First-principles data

compound & symmetry & method & result \\
\hline
L10 CoNi & - & DFT (r2SCAN) & r2SCAN saturation magnetization μ_0M_s 1.42 T \\
ThMnCoSn2 & P4/nmm & DFT (r2SCAN) & r2SCAN saturation magnetization μ_0M_s 0.00 T \\
Ir2CoSb & I4/mmm & DFT (r2SCAN) & r2SCAN saturation magnetization μ_0M_s 0.43 T; magnetocrystalline anisotropy field from self-consistent r2SCAN calculations -23.3 T; self-consistent r2SCAN energy-product limit 0 kJ/m³; self-consistent r2SCAN magnetic hardness parameter 0.00 \\
ThMn$_4$Al$_8$ & I4/mmm & DFT (r2SCAN) & r2SCAN saturation magnetization μ_0M_s 0.00 T \\
barringerite (diiron phosphide) & - & DFT (r2SCAN) & r2SCAN saturation magnetization μ_0M_s 1.12 T; self-consistent r2SCAN energy-product limit 247 kJ/m³ \\
La$_5$Mn$_3$N$_8$ & P4/mmm & DFT (r2SCAN) & r2SCAN saturation magnetization μ_0M_s 0.00 T \\
HfFe & Cmcm & DFT (r2SCAN) & r2SCAN saturation magnetization μ_0M_s 0.00 T \\
L10 FePd & P4/mmm & DFT (r2SCAN) & r2SCAN saturation magnetization μ_0M_s 1.49 T \\
FeNi2 & Cmmm & DFT (r2SCAN) & r2SCAN saturation magnetization μ_0M_s 1.58 T; magnetocrystalline anisotropy field from self-consistent r2SCAN calculations 0.3 T; self-consistent r2SCAN energy-product limit 296 kJ/m³; self-consistent r2SCAN magnetic hardness parameter 0.30 \\
MnCo2Al4 & R-3m & DFT (r2SCAN) & r2SCAN saturation magnetization μ_0M_s 0.00 T \\
CaCu5-type YFe$_5$ & - & DFT (r2SCAN) & r2SCAN saturation magnetization μ_0M_s 1.59 T \\
BaCr$_2$ReO$_6$ & P6$_3$22 & DFT (r2SCAN) & r2SCAN saturation magnetization μ_0M_s 0.00 T \\
Mn$_4$FeGe & Cmmm & DFT (r2SCAN) & r2SCAN saturation magnetization μ_0M_s 0.00 T \\
Fe$_2$Ni & I4/mmm & DFT (r2SCAN) & r2SCAN saturation magnetization μ_0M_s 2.13 T \\
D019 Fe3Sn & P63/mmc & DFT (r2SCAN) & r2SCAN saturation magnetization μ_0M_s 1.65 T; magnetocrystalline anisotropy field from self-consistent r2SCAN calculations 1.9 T; self-consistent r2SCAN energy-product limit 540 kJ/m³; self-consistent r2SCAN magnetic hardness parameter 0.77 \\
FeCoIrPt & P4/mmm & DFT (r2SCAN) & r2SCAN saturation magnetization μ_0M_s 0.00 T \\